Ti2Co3Al3 [P4mm] / EAM (force field) / lowest zone-center optical phonon frequency (negative if imaginary) 136.5 1/cm
AgI3 [R-3m] / GFN1-xTB (tight binding) / atomic volume 38 Å3/atom